| Crystal | Space group | System | measured | Theory | Remark | Result |
|---|---|---|---|---|---|---|
| rock-salt NY | Fm-3m | (001) face, 14.7 Å film | - | PBEsol | - | ionization potential (IP) 3.30 eV |
| IrCoNiSi6 | Imm2 | (100) surface, 3.8 Å film | - | PBE | - | near-Fermi-level density of states (DOS, window half-width ≈ 0.2 eV) 0.528 states/eV per atom |
| AlAs3Ga2 | Imm2 | (100) face, 8.0 Å film | - | LDA | - | ionization potential (IP) 5.31 eV |
| Cd3CuTh8 | P422 | - | - | PBEsol | - | bulk modulus 75 GPa |
| CdHgSeTe | R3m | (11-20) face, 8.9 Å film | - | HSEsol | - | calculated Eg 1.68 eV |
| MnS | R-3m | neutral vacant S site (VS), 28-atom cell | - | LAK | - | net μ_spin per cell 0.000 μB; maximum spin magnetic moment on a single atom 4.378 μB |
| Sn2Pt2S7Se | P3m1 | neutral Sn vacancy (next to 6 S), 36-atom cell, from the pure elements | - | PET-OMat-S+D3(BJ) (machine-learned potential) | - | formation energy 5.02 eV |
| S2Si | P21/c | sheet, 1 layer | - | PBE+D3(BJ) | - | mean nearest-neighbour (NN) spacing 2.140 Å; z_max − z_min of the atomic positions 3.199 Å; unit-cell edge length a 5.876 Å; b-axis lattice constant 7.601 Å |
| A15 Nb3Pb | - | - | a = 5.27 Å (Cr3Si type) | PBE | - | unit-cell edge length a 5.368 Å |
| CaO6PbSrTi | I-4 | - | - | PBEsol+U | doubtful: it includes the strain energy of another functional's geometry | energy relative to the composition-weighted average of Sr2PbTiO6 and Ca2PbTiO6 in their I4/m forms -0.590 meV atom⁻¹ |
| hexagonal NW | P-6m2 | (11-20) face, 7.1 Å film | NW (phase not stated): work function 5 eV | PBEsol | - | work function 4.60 eV |
| Al3GaP4 | P-43m | - | - | PBE+D4 | - | highest Γ-point phonon frequency of the simulation cell 444.3 1/cm; energy relative to the composition-weighted average of GaP and AlP in their F-43m forms 2.724 meV atom⁻¹ |